Computed values

Formula	System	Functional	Remark	Intensity-weighted harmonic frequency ΣI_iω_i/ΣI_i [cm⁻¹]
α-cristobalite SiO2(101) with 4.9 single silanols per nm²	band of the bend of CH bonded to two C and O (mixed with the umbrella of CH3 bonded to C; 2 modes per cell) at the reacting site after the step O-SiMe3* + AlMe2(OiPr) → O-AlMe(OiPr)* + SiMe4 (earlier: SiMe3(NMe2) binds at O-H and loses NMe2 as HNMe2), 1.6 nm² cell	DFT (PBEsol)	such values missed their lab check in r2SCAN+rVV10; the product may have lower forms	1312